Calculated properties

Formula, Space group, System, Functional, Remark, Result
rhombohedral Be3Nb, R-3m, -, r2SCAN, -, density of states within about 0.4 eV of the Fermi level 0.285 states/eV per atom
hexagonal BaGaPd2(10-10) surface, P6_3/mmc, 7.6 Å thick layer, HSE06, -, work function 3.0 eV
triclinic S2Sn6Te7, P1, -, rev-vdW-DF2, -, volume 30 Å³/atom
hexagonal N2NbZr, P6_3mc, "neutral Zr-on-Nb antisite defect, supercell size: 32 atoms", r2SCAN, -, mean outward shift of the defect site's first shell of neighbours 0.011 Å; largest shift of a host atom 0.067 Å
orthorhombic Cu5Pd6V(010) surface, Cmmm, 11.7 Å thick layer, HSE06, doubtful: it includes the strain energy of another functional's geometry, surface energy 1.4 J/m2
Mg7ZnO8, Pmmm, "P substituting for O (site 1 of 4), 1 in 16", PBEsol, doubtful, net spin moment of the cell 0.500 μB; largest spin moment on one atom 0.143 μB
rhombohedral Se3Sn2, R-3m, "freestanding sheet, 1 layer thick", r2SCAN, doubtful, work function 5.1 eV
monoclinic Al3In3Pt4, Cm, -, HISS, doubtful: it includes the strain energy of another functional's geometry, energy of mixing from Pt2In3 and Pt2Al3 in the P-3m1 structure 30.62 meV/atom
monoclinic CdHgMgO3, Cc, -, LDA, -, theoretical band gap 0.2 eV
monoclinic AlIrMo4Nb2, Pm, "neutral Nb vacancy (site 1 of 2), supercell size: 32 atoms", r2SCAN, -, mean outward shift of the defect site's first shell of neighbours -0.039 Å; largest shift of a host atom 0.155 Å
monoclinic Ag5Se6Sn(010) surface, C2/m, 17.3 Å thick layer, LDA, -, work function 5.2 eV
rhombohedral Cr2NRh(11-20) surface, R3m, 4.0 Å thick layer, r2SCAN+rVV10, -, work function 4.3 eV